First-principles data

Calculations on ZnS (P3m1) (-3.6% uniaxial strain along [0001]) with SevenNet-0 (machine-learned potential) yield an energy relative to the unstrained cell of 8.478 meV/atom and a uniaxial stress, positive in tension of -3.630 GPa. With PET-OMat-S (machine-learned potential), we obtain for AlGaAg2O4 (P-6m2) (ε_biax = +1.6% in the (10-10) plane, all other strains zero) an energy relative to the unstrained cell of 6.895 meV/atom and a mean in-plane stress, positive in tension of 5.561 GPa.